We ran PBE on pyrite-type SnO2 (space group Pa-3) (at 8 GPa) and found that its lattice constant a is 5.109 Å, its density is 7.505 g/cm³ and its mean distance to the nearest neighbour is 2.087 Å. Experimentally, SnO2 (cassiterite, P42/mnm) at ambient pressure has a density of 7 g/cm³ (synthetic).
We ran PBEsol on CdZnSSe (space group Pmm2, #25) (ε<sub>biax</sub> = +1.5% in the (100) plane) and found that its lattice constant a is 3.951 Å, its lattice constant b is 4.115 Å, its lattice constant c is 5.874 Å, its density is 5.022 g/cm³, its mean distance to the nearest neighbour is 2.433 Å and its shortest distance from Cd to its first shell of neighbours is 2.543 Å.
We ran PBEsol on corundum-type titanium(III) oxide (space group R-3c, #167) (ε_[0001] = +1.5%, uniaxial) and found that its lattice constant a is 5.020 Å, its lattice constant c is 14.10 Å, its density is 4.655 g/cm³, its mean distance to the nearest neighbour is 2.003 Å, its shortest distance from O to its first shell of neighbours is 2.003 Å and its longest distance from O to its first shell of neighbours is 2.060 Å. Experiment gives unstrained Ti2O3 (R-3c) a = 5.16, c = 13.57 Å. Experiment gives unstrained Ti2O3 (corundum, R-3c) a density of 4.574 g/cm³ (298 K, X-ray diffraction).
We ran PBE on In<sub>2</sub>Ga<sub>2</sub>SeTe<sub>3</sub> (space group Fmm2, #42) (P = 4.5 GPa) and found that its lattice constant a is 6.531 Å, its lattice constant b is 11.25 Å, its lattice constant c is 11.36 Å, its density is 6.616 g/cm³ and its mean distance to the nearest neighbour is 2.734 Å.
When lanthanum lutetium oxide (LaLuO<sub>3</sub>) (space group I4/mcm, #140) is calculated with PBEsol, the lattice constant a is 5.811 Å, the lattice constant c is 8.350 Å, the density is 8.525 g/cm³ and the mean distance to the nearest neighbour is 2.201 Å.
We ran PBEsol on manganese(II,III) oxide (Mn<sub>3</sub>O<sub>4</sub>) (space group Fdd2, #43) (ε_[001] = -2.4%, uniaxial) and found that its lattice constant a is 8.239 Å, its lattice constant b is 9.353 Å, its lattice constant c is 7.792 Å, its density is 5.062 g/cm³, its mean distance to the nearest neighbour is 1.906 Å and its shortest distance from Mn to its first shell of neighbours is 1.886 Å. Experiment gives unstrained Mn3O4 (hausmannite, I41/amd) a density of 4.873 g/cm³ (293 K, X-ray density).
We ran PBEsol on Au (space group Fm-3m) and found that its lattice constant a is 4.082 Å, its density is 19.24 g/cm³ and its mean distance to the nearest neighbour is 2.886 Å. Experiment gives it a = 4.079 Å (cubic, 300 K) and a density of 19.3 g/cm³ (pure).
When CdSn3S4 (space group R-3m) (+3% uniaxial strain along [0001]) is calculated with PBE, the lattice constant a is 4.049 Å, the lattice constant c is 40.95 Å, the density is 5.112 g/cm³, the mean distance to the nearest neighbour is 2.878 Å, the shortest distance from Cd to its first shell of neighbours is 2.802 Å and the longest distance from Cd to its first shell of neighbours is 2.802 Å.
We ran PBEsol on Cd<sub>4</sub>HgTe<sub>5</sub> (space group R3m, #160) (ε<sub>biax</sub> = -1.6% in the (0001) plane) and found that its lattice constant a is 4.525 Å, its lattice constant c is 56.96 Å, its density is 6.355 g/cm³, its mean distance to the nearest neighbour is 2.794 Å, its shortest distance from Cd to its first shell of neighbours is 2.792 Å and its longest distance from Cd to its first shell of neighbours is 2.807 Å.
When NbZrSi<sub>2</sub>O<sub>8</sub> (space group I-4m2, #119) (ε<sub>biax</sub> = -1.5% in the (110) plane) is calculated with PBEsol, the lattice constant a is 6.610 Å, the lattice constant c is 5.835 Å, the density is 4.800 g/cm³, the mean distance to the nearest neighbour is 1.709 Å, the shortest distance from Zr to its first shell of neighbours is 2.140 Å and the longest distance from Zr to its first shell of neighbours is 2.218 Å.
We ran PBE on tetragonal perovskite lead titanate (ε<sub>biax</sub> = -1% in the (001) plane) and found that its lattice constant a is 3.803 Å, its lattice constant c is 4.855 Å, its density is 7.166 g/cm³, its mean distance to the nearest neighbour is 1.989 Å, its shortest distance from Ti to its first shell of neighbours is 1.750 Å and its longest distance from Ti to its first shell of neighbours is 1.750 Å. As measured, unstrained PbTiO3 (macedonite, tetragonal perovskite, P4mm) has a density of 7.82 g/cm³. As measured, unstrained PbTiO3 (tetragonal, P4mm) has a = 3.904, c = 4.151 Å.
We ran r2SCAN on In<sub>3</sub>GaN<sub>4</sub> (space group Pm, #6) (ε_[010] = +3%, uniaxial) and found that its lattice constant a is 5.554 Å, its lattice constant b is 3.550 Å, its lattice constant c is 5.936 Å, its density is 6.672 g/cm³, its mean distance to the nearest neighbour is 2.059 Å and its shortest distance from Ga to its first shell of neighbours is 1.946 Å.
We ran PBE on LiZn<sub>2</sub>InTe<sub>4</sub> (space group I-42m, #121) (P = 0.5 GPa) and found that its lattice constant a is 6.266 Å, its lattice constant c is 12.65 Å, its density is 5.099 g/cm³, its mean distance to the nearest neighbour is 2.701 Å and its mean distance from the Te site to its 4 nearest neighbours is 2.724 Å.
We ran PBEsol on InGaN<sub>2</sub> (space group P-4m2, #115) (ε_[001] = +1.5%, uniaxial) and found that its lattice constant a is 3.318 Å, its lattice constant c is 4.855 Å, its density is 6.604 g/cm³, its mean distance to the nearest neighbour is 2.016 Å, its shortest distance from Ga to its first shell of neighbours is 1.974 Å and its longest distance from Ga to its first shell of neighbours is 1.974 Å.
When CdSnSiGeO7 (space group P1) (+2% biaxial strain in the (001) plane) is calculated with PBE, the lattice constant a is 4.908 Å, the lattice constant b is 5.658 Å, the lattice constant c is 5.499 Å, the density is 5.092 g/cm³, the mean distance to the nearest neighbour is 1.786 Å and the shortest distance from O to its first shell of neighbours is 1.636 Å.
When Ta<sub>2</sub>W<sub>3</sub> (space group Fmmm, #69) (ε<sub>biax</sub> = +2.4% in the (010) plane) is calculated with PBEsol, the lattice constant a is 3.265 Å, the lattice constant b is 4.439 Å, the lattice constant c is 23.06 Å, the density is 18.16 g/cm³, the mean distance to the nearest neighbour is 2.755 Å and the shortest distance from Ta to its first shell of neighbours is 2.755 Å.
We ran PBE on MnZnF<sub>4</sub> (space group Cmmm, #65) and found that its lattice constant a is 6.872 Å, its lattice constant b is 6.919 Å, its lattice constant c is 3.256 Å, its density is 4.211 g/cm³ and its mean distance to the nearest neighbour is 2.082 Å.
We ran r²SCAN+D3(BJ) on In<sub>8</sub>TeS<sub>3</sub>Se<sub>4</sub> (space group P3m1, #156) and found that its lattice constant a is 4.005 Å, its lattice constant c is 33.58 Å, its density is 5.191 g/cm³, its mean distance to the nearest neighbour is 2.625 Å, its shortest distance from Se to its first shell of neighbours is 2.639 Å and its longest distance from Se to its first shell of neighbours is 2.642 Å.
When manganese dioxide (MnO<sub>2</sub>) (space group P4<sub>2</sub>nm, #102) (ε<sub>biax</sub> = +2% in the (001) plane) is calculated with PBE, the lattice constant a is 4.527 Å, the lattice constant c is 2.829 Å, the density is 4.979 g/cm³, the mean distance to the nearest neighbour is 1.874 Å, the shortest distance from Mn to its first shell of neighbours is 1.874 Å and the longest distance from Mn to its first shell of neighbours is 1.954 Å. When unstrained MnO2 (pyrolusite (beta, rutile type), P42/mnm) is measured, the density is 5 g/cm³ (approximate value).
When Cu<sub>2</sub>CoAl (space group P-3m1, #164) (ε_[0001] = -0.75%, uniaxial) is calculated with PBE, the lattice constant a is 2.635 Å, the lattice constant c is 8.309 Å, the density is 7.081 g/cm³, the mean distance to the nearest neighbour is 2.565 Å, the shortest distance from Co to its first shell of neighbours is 2.555 Å and the longest distance from Co to its first shell of neighbours is 2.635 Å.
When manganese disulfide (MnS<sub>2</sub>) (space group Pnnm, #58) is calculated with PBEsol, the lattice constant a is 4.627 Å, the lattice constant b is 5.481 Å, the lattice constant c is 3.187 Å, the density is 4.893 g/cm³, the mean distance to the nearest neighbour is 2.207 Å and the shortest distance from S to its first shell of neighbours is 2.207 Å. Measurements on MnS2 (Pa-3) find a density of 3.46 g/cm³.
We ran PBE on LaYAl<sub>2</sub>O<sub>6</sub> (space group P-3m1, #164) and found that its lattice constant a is 3.611 Å, its lattice constant c is 11.40 Å, its density is 4.871 g/cm³ and its mean distance to the nearest neighbour is 1.959 Å.
When CoMnAs<sub>2</sub> (space group Pmn2<sub>1</sub>, #31) (P = 12 GPa) is calculated with PBE, the lattice constant a is 3.326 Å, the lattice constant b is 5.298 Å, the lattice constant c is 5.836 Å, the density is 8.516 g/cm³, the mean distance to the nearest neighbour is 2.302 Å and the shortest distance from Co to its first shell of neighbours is 2.308 Å.
When kesterite-type copper nickel tin sulfide (ε<sub>biax</sub> = -2.25% in the (001) plane) is calculated with PBEsol, the lattice constant a is 5.136 Å, the lattice constant c is 10.99 Å, the density is 4.956 g/cm³, the mean distance to the nearest neighbour is 2.227 Å, the shortest distance from Cu to its first shell of neighbours is 2.250 Å and the longest distance from Cu to its first shell of neighbours is 2.253 Å.
When FeCo2Si6 (space group P-3m1) (-2% uniaxial strain along [0001]) is calculated with PBEsol, the lattice constant a is 3.784 Å, the lattice constant c is 9.064 Å, the density is 5.056 g/cm³, the mean distance to the nearest neighbour is 2.287 Å, the shortest distance from Co to its first shell of neighbours is 2.278 Å and the longest distance from Co to its first shell of neighbours is 2.313 Å.
We ran rev-vdW-DF2 on Sn<sub>2</sub>Ge<sub>2</sub>SSe<sub>7</sub> (space group Cm, #8) and found that its lattice constant a is 24.92 Å, its lattice constant b is 3.730 Å, its lattice constant c is 6.466 Å, its density is 5.519 g/cm³, its mean distance to the nearest neighbour is 2.603 Å and its β of the conventional cell is 104.4 °.
We ran PBE on CoB<sub>2</sub>Si<sub>12</sub> (space group Imma, #74) and found that its lattice constant a is 7.093 Å, its lattice constant b is 11.41 Å and its lattice constant c is 11.17 Å.
When CuInSn (space group I4mm, #107) is calculated with rev-vdW-DF2, the lattice constant a is 3.200 Å, the lattice constant c is 12.32 Å, the density is 7.816 g/cm³ and the mean distance to the nearest neighbour is 2.863 Å.
We ran PBEsol on Zn<sub>3</sub>SeTe<sub>2</sub> (space group Imm2, #44) and found that its lattice constant a is 4.197 Å, its lattice constant b is 12.58 Å, its lattice constant c is 5.917 Å, its density is 5.638 g/cm³ and its mean distance to the nearest neighbour is 2.509 Å.
We ran PBEsol on Ag6AsPO8 (space group P23) (at 12 GPa) and found that its lattice constant a is 5.850 Å, its density is 7.307 g/cm³, its mean distance to the nearest neighbour is 1.856 Å, its shortest distance from P to its first shell of neighbours is 1.550 Å, its longest distance from P to its first shell of neighbours is 1.550 Å and its change in volume is -9.326 %.
We ran LDA on Ta3NbC4 (space group R-3m) (+3% biaxial strain in the (0001) plane) and found that its lattice constant a is 3.223 Å, its lattice constant c is 29.98 Å, its density is 12.63 g/cm³, its mean distance to the nearest neighbour is 2.237 Å, its shortest distance from Ta to its first shell of neighbours is 2.230 Å and its longest distance from Ta to its first shell of neighbours is 2.244 Å.
We ran PBE+U on LiLa<sub>4</sub>NiO<sub>8</sub> (space group Cmmm, #65) and found that its lattice constant a is 5.341 Å, its lattice constant b is 12.88 Å and its lattice constant c is 5.346 Å.